PBEsol run on ZrHf5 (#187), substitutional Sc on the Hf site (site 2 of 3), site fraction 1/20 finished: density of states within about 0.4 eV of the Fermi level = 0.886 states/eV per atom